First-principles data

Ca-Cu-Ga compound Ca2Cu2Ga in Immm, (1 0 0) surface plane, 8.5 Å thin film by r²SCAN+D3(BJ)-ATM -> γ_surf 1.09 J m-2
La2GaSi5 in Amm2 by HSE -> average volume per atom 20.0 Å3/atom